Simulation summary

* S_Al defect 5.5 Å beneath the Al-terminated (110) surface of γ-TiAl, indexed on the four-atom unit cell: RPBE on rescaled rev-vdW-DF2 geometries (remark: the same calculation in rev-vdW-DF2 missed its lab check on pure metals) substitution energy (S taken from gaseous H2S minus H2, Al returned to solid Al) 0.91 eV
* Sc in place of one Mo atom 2.1 Å below the Mo(110) surface: RPBE on rescaled rev-vdW-DF2 geometries (remark: the same calculation in rev-vdW-DF2 missed its lab check on pure metals) substitution energy (Sc taken from solid Sc, Mo returned to solid Mo) 0.02 eV, segregation energy (from the like site 4.4 Å deep, negative if this site is favored) 0.11 eV
* W-doped Ru(10-10) (one substitutional dopant, site 4.6 Å below the surface): r²SCAN+rVV10 on rescaled rev-vdW-DF2 geometries (remark: the same calculation in rev-vdW-DF2 missed its lab check on pure metals) substitution energy (W taken from solid W, Ru returned to solid Ru) -0.20 eV
* Hf substituting for one Al atom in the top layer of Al/Ni-terminated NiAl(110): BEEF-vdW on rescaled rev-vdW-DF2 geometries (remark: the same calculation in rev-vdW-DF2 missed its lab check on pure metals) substitution energy (Hf taken from solid Hf, Al returned to solid Al) 0.36 eV, segregation energy (from the like site 4.2 Å deep, negative if this site is favored) -0.45 eV
* W on Pd's site in amorphous Pd80Si20, mean over sites: RPBE on r²SCAN geometries (remark: not checked against measurements; a learned potential made the glass) substitution energy (against bulk W and bulk Pd) 1.54 eV
* Zn in place of one Ni atom in the top plane of the ferromagnetic Ni(111) surface: rev-vdW-DF2 (remark: this method missed its lab check on pure metals) substitution energy (Zn taken from solid Zn, Ni returned to ferromagnetic solid Ni) -0.91 eV, segregation energy (from the like site 4.0 Å deep, negative if this site is favored) -0.52 eV
* Ge substituting for one Ru atom in the top layer of the Al/Ru-terminated RuAl(110) surface: RPBE on rescaled rev-vdW-DF2 geometries (remark: the same calculation in rev-vdW-DF2 missed its lab check on pure metals) substitution energy (Ge taken from solid Ge, Ru returned to solid Ru) -0.68 eV, segregation energy (from the like site 4.2 Å deep, negative if this site is favored) -1.72 eV
* Pt in place of one Si atom in the top plane of the Si-terminated MnP-type RhSi(011) surface, crystal axes b, a, c in order of increasing length: RPBE on rescaled rev-vdW-DF2 geometries (remark: the same calculation in rev-vdW-DF2 missed its lab check on pure metals) substitution energy (Pt taken from solid Pt, Si returned to solid Si) 1.79 eV, segregation energy (from the like site 4.2 Å deep, negative if this site is favored) -1.11 eV